compound, symmetry, case, theory, remark, result
hexagonal zinc monoxide, "P6₃mc, #186", "wurtzite-type, stretched along [2-1-13] with transverse and shear stresses relaxed to zero", r²SCAN, this method missed its lab check, "ideal tensile strength (ITS, first local maximum in true stress) 20.2 GPa; normalised ideal strength σ_id/E 0.171"
cubic beryllium selenide, "F-43m, #216", "tensile loading in the [110] direction, uniaxial stress state", HSE06 on r2SCAN geometries, the same calculation in r2SCAN missed its lab check, estimated ideal tensile strength σ_ideal at the r2SCAN peak-stress strain 16.2 GPa
cubic boron monoarsenide, "F-43m, #216", "relaxed [100] tensile loading at a fixed hydrostatic pressure of 8 GPa, with the pressurized crystal as the stress and strain reference", RPBE, not checked against measurements, "ideal tensile strength (ITS, first local maximum in true stress) 55.7 GPa; nominal tensile strain at the stress maximum 30 %"
GaSb, F-43m, "in tension along [211], other stresses relaxed", r²SCAN, this method missed its lab check, "ideal tensile strength (ITS, first local maximum in true stress) 9.99 GPa; normalised ideal strength σ_id/E 0.113"
cubic nickel monoaluminide, "Pm-3m, #221", "uniaxial tension along [100] superimposed on a constant hydrostatic tensile stress of 2 GPa, other stress components relaxed, stress and strain relative to the hydrostatic state", r²SCAN, not checked against measurements; in r2SCAN an instability sets in before the peak, "ideal tensile strength (ITS, first local maximum in true stress) 42.3 GPa; nominal tensile strain at the stress maximum 60 %"
Cu, Fm-3m, "ordered alloy with Au on 1 of 16 Cu sites, neutral Cu15Au cell of symmetry Im-3m, in tension along [110], other stresses relaxed", RPBE, not checked against measurements; earlier instabilities weren't tested, "ideal tensile strength (ITS, first local maximum in true stress) 4.00 GPa; nominal tensile strain at the stress maximum 7.5 %; relative change in theoretical tensile strength σ_th vs. the pure host -9.8 %"
cubic vanadium(III) nitride, "Fm-3m, #225", "tensile loading in the [100] direction, uniaxial stress state", RPBE, "the same calculation in r2SCAN missed its lab check; in r2SCAN the structure is unstable, or nearly so, even before it's strained; earlier instabilities weren't tested", "ideal tensile strength (ITS, first local maximum in true stress) 26.8 GPa"
cubic niobium(III) nitride, "Fm-3m, #225", "tensile loading in the [211] direction, uniaxial stress state", RPBE, "the same calculation in r2SCAN missed its lab check; in r2SCAN the structure is unstable, or nearly so, even before it's strained; earlier instabilities weren't tested", "ideal tensile strength (ITS, first local maximum in true stress) 33.1 GPa"
orthorhombic nickel trialuminide, "Pnma, #62", "D0_11 (Fe3C-type), axes ordered c < a < b, [010] tensile loading, lateral stresses relaxed to zero", RPBE, the same calculation in r2SCAN missed its lab check; in r2SCAN an instability sets in before the peak, "ideal tensile strength (ITS, first local maximum in true stress) 12.4 GPa"
cubic zinc telluride, "F-43m, #216", "tensile loading in the [111] direction, uniaxial stress state", r²SCAN, this method missed its lab check, "ideal tensile strength (ITS, first local maximum in true stress) 7.71 GPa; normalised ideal strength σ_id/E 0.093"
tetragonal silicon(IV) oxide, "P4₂/mnm, #136", "rutile-type structure, uniaxial tension along [100], other stresses relaxed", r²SCAN, this method missed its lab check; in r2SCAN an instability sets in before the peak, "ideal tensile strength (ITS, first local maximum in true stress) 36.0 GPa; normalised ideal strength σ_id/E 0.106"
cubic niobium(IV) carbide, "Fm-3m, #225", "tensile loading in the [111] direction, uniaxial stress state", GGA-PBEsol, the same calculation in r2SCAN missed its lab check; in r2SCAN an instability sets in before the peak, "ideal tensile strength (ITS, first local maximum in true stress) 78.6 GPa"
Mo2C, Pbcn, "ζ-Fe2N-type structure, axes a < c < b, in tension along [100], other stresses relaxed", GGA-PBEsol, the same calculation in r2SCAN missed its lab check, "ideal tensile strength (ITS, first local maximum in true stress) 26.6 GPa"
perfect crystal of C11b WSi2, -, "uniaxial tension normal to (112) at 0 K, lateral lattice fixed, no shear, minimal cell (slip suppressed)", r²SCAN, not checked against measurements, theoretical tensile strength (peak normal stress) 37.0 GPa
Σ3 (111)[1-10] symmetric tilt grain boundary in fluorite CoSi2, -, "30-site bicrystal supercell, smallest width 3.8 Å, 15 Å between boundaries, stretched along the boundary normal at 0 K with lateral dimensions fixed, 450 eV energy cutoff", RPBE, not checked against measurements; a lower structure of the boundary may exist; the cell has a further fault beside this boundary; usually a few % past an instability, theoretical tensile strength (peak normal stress) 24.6 GPa
molybdenum, "Im-3m, #229", "ordered alloy formed by replacing 1 out of every 16 Mo atoms with Re, uncharged Mo₁₅Re ordered cell, symmetry Pm-3m, pulled along [100] under uniaxial stress", RPBE, not checked against measurements; earlier instabilities weren't tested, "ideal tensile strength (ITS, first local maximum in true stress) 26.2 GPa; nominal tensile strain at the stress maximum 12.5 %; relative change in theoretical tensile strength σ_th vs. the pure host -4.4 %"
La2O3, P-3m1, "A-type structure, in tension along [2-1-10], other stresses relaxed", HSE06 on r2SCAN geometries, the same calculation in r2SCAN missed its lab check; in r2SCAN an instability sets in before the peak, estimated ideal tensile strength σ_ideal at the r2SCAN peak-stress strain 17.0 GPa
cubic palladium, "Fm-3m, #225", "tensile loading in the [111] direction, uniaxial stress state", GGA-PBEsol, the same calculation in r2SCAN missed its lab check; in r2SCAN an instability sets in before the peak, "ideal tensile strength (ITS, first local maximum in true stress) 26.5 GPa"
cubic cobalt monoaluminide, "Pm-3m, #221", "uniaxial tension along [111] superimposed on a constant hydrostatic tensile stress of 2 GPa, other stress components relaxed, stress and strain relative to the hydrostatic state", GGA-PBEsol, not checked against measurements, "ideal tensile strength (ITS, first local maximum in true stress) 28.3 GPa; nominal tensile strain at the stress maximum 25 %"
tetragonal niobium monophosphide, "I4₁md, #109", "NbAs-type, uniaxial tension along [001], other stress components relaxed", GGA-PBEsol, the same calculation in r2SCAN missed its lab check, "ideal tensile strength (ITS, first local maximum in true stress) 37.3 GPa"
Pt2Si, I4/mmm, "in tension along [001], other stresses relaxed", r²SCAN, this method missed its lab check; in r2SCAN an instability sets in before the peak, "ideal tensile strength (ITS, first local maximum in true stress) 35.3 GPa; normalised ideal strength σ_id/E 0.210"